Calculated properties

formula, space group, case, functional, result
triclinic Tl2MgCaBrCl5, "P1, triclinic", at 4 GPa, PBEsol, longest distance from Ca to its first shell of neighbours 2.782 Å; change in volume -9.357 %
Ba3CaTe4, Cmmm, -2% biaxial strain in the (001) plane, r2SCAN, longest distance from Ca to its first shell of neighbours 3.341 Å; strain normal to the (001) plane 1.512 %